Simulation summary

quartz (O2Si) (P3_221), Bi on the Si site (Bi_Si), total spin moment of 1 μB in the 0 charge state and 0 μB in the -1 charge state
functional: DD-r²SCAN
acceptor level (0/1-) above E_v: 4.86 eV
acceptor level (0/1-) below E_c: 5.72 eV

alpha-As2Te3 (C2/m), Ge on the As site (Ge_As), at the 4i position with 6 Te nearest neighbours at 2.87 Å on average
functional: HSE
remark: spin-orbit coupling matters here, and is left out; may be too deep; a charge may not be stable; a less sure level; this method missed its lab check
donor level (1+/0) above E_v: 0.18 eV
donor level (1+/0) below E_c: 0.59 eV

AsGeSe (Pnna), I on the Se site (I_Se)
functional: HSE
remark: this method missed its lab check
transition level (1+/1-) above E_v: 1.65 eV
transition level (1+/1-) below E_c: 0.66 eV

substitutional N at the O site in a-InGaZnO with In:Ga:Zn = 2:1:1, original O-site coordination: 1 Zn + 3 In at 1.98, 2.07, 2.15 and 2.28 Å, respectively
functional: HSE
remark: a learned potential made the glass; not checked against measurements, and a related check on crystals missed; one site in one model
transition level (1+/1-) above E_v: 1.66 eV

CH3 at an sulfur site in freestanding monolayer 2H-MoS2
functional: r²SCAN+rVV10
remark: the same atoms are lower as another defect; such values missed their lab check
donor level (1+/0) above E_v: 0.92 eV
donor level (1+/0) below E_c: 0.85 eV
ε(+1/0) vs. vacuum: -5.24 eV
acceptor level (0/1-) above E_v: 1.86 eV
acceptor level (0/1-) below E_c: -0.09 eV
ε(0/-1) vs. vacuum: -4.30 eV

HfO4Zr (P-1), C on the O site (C_O), ordered alloy, Wyckoff position 2i with 1 Hf, 2 Zr and 1 O neighbors at an average distance of 2.20 Å
functional: DD-RSH-CAM
transition level (4+/3+) above E_v: 3.25 eV
transition level (4+/3+) below E_c: 3.26 eV
transition level (3+/1+) above E_v: 3.71 eV
transition level (3+/1+) below E_c: 2.81 eV

trigonal Te (P3_121), H interstitial (H_i)
functional: HSE
remark: an unsure finite-size correction; spin-orbit coupling matters here, and is left out; a charge may not be stable; this method missed its lab check
donor level (1+/0) above E_v: 0.56 eV
donor level (1+/0) below E_c: 0.16 eV
acceptor level (0/1-) above E_v: 0.59 eV
acceptor level (0/1-) below E_c: 0.13 eV

free-standing 2H-MoSe2 monolayer containing Hf_Mo beside V_Se
functional: r²SCAN+rVV10
remark: such values missed their lab check
donor level (1+/0) above E_v: -0.20 eV
donor level (1+/0) below E_c: 1.77 eV
ε(+1/0) vs. vacuum: -5.78 eV
acceptor level (0/1-) above E_v: 0.60 eV
acceptor level (0/1-) below E_c: 0.97 eV
ε(0/-1) vs. vacuum: -4.98 eV